DFT results

Crystal  Symmetry  System  Theory  Remark  Result
monoclinic Ta<sub>3</sub>GdO<sub>9</sub>  C2/m, no. 12  -  r²SCAN  -  c<sub>V</sub>(298 K) 0.289 J/(g K)
hexagonal In<sub>6</sub>Ca<sub>2</sub>BaO<sub>12</sub>  P-6, no. 174  holes  r²SCAN + SOC  The holes are so heavy that they may hop rather than move in bands, which the calculation assumes  thermopower at 900 K for a doping level of 1e+18 cm⁻³ 891 uV/K; thermopower at 900 K for a doping level of 1e+19 cm⁻³ 693 uV/K; thermopower at 900 K for a doping level of 1e+20 cm⁻³ 494 uV/K; thermopower at 900 K for a doping level of 1e+21 cm⁻³ 298 uV/K
chalcopyrite CuAlS2  I-42d  electrons  PBEsol on HSE06 bands  -  transport effective mass along the a axis at 300 K 0.33 m_0; m*<sub>cond</sub> (∥ c, 300 K) 0.50 m_0
monoclinic Y<sub>4</sub>N<sub>2</sub>Te<sub>2</sub>S  C2/m, no. 12  -  HSE06 + SOC  -  intrinsic electron or hole concentration at 900 K 1.2e+16 cm⁻³
ZnTaO3F  P-1  at 300 K  r²SCAN  -  median mean free path (MFP) of heat-conducting phonons 12 nm; median group speed of heat-conducting phonon modes 2.4 km/s; median relaxation time of heat-carrying phonons 5.2 ps
tetragonal V<sub>2</sub>ZrCaO<sub>8</sub>  I-4m2, no. 119  calculated at 300 K  r²SCAN  -  κ<sub>L</sub> 5.7 W/mK; isotopically pure lattice thermal conductivity 5.8 W/mK; lattice thermal conductivity κ<sub>L</sub> for 100 nm grains 4.6 W/mK; lattice contribution to the thermal diffusivity 2.4 mm²/s; volumetric heat capacity at constant volume 2.42 MJ/(m³ K); anharmonic linewidth/frequency (heat-capacity-weighted, %) 2.6
orthorhombic MnLi<sub>2</sub>Br<sub>4</sub>  Cmmm, no. 65  -  r²SCAN+U and HSE06  -  static dielectric constant ε<sub>0</sub> 10.9
monoclinic Mn<sub>2</sub>VO<sub>7</sub>P  Cm, no. 8  -  r²SCAN+U  -  average self-force constant of Mn 134 N/m; average self-force constant of V 730 N/m; average self-force constant of P 949 N/m; average self-force constant of O 288 N/m